Simulation summary

formula	system	theory	Ru-Cl distance (breaking bond) [Å]	Ru-Cl Mayer bond order (breaking bond)	C-Cl distance (forming bond) [Å]	C-Cl Mayer bond order (forming bond)
transition state for the abstraction channel leading to RuCl(CO)3 + CH3Cl in the gas-phase reaction of RuCl2(CO)3 with CH3	doublet reaction channel	ωB97X-V	2.41	0.60	2.12	0.56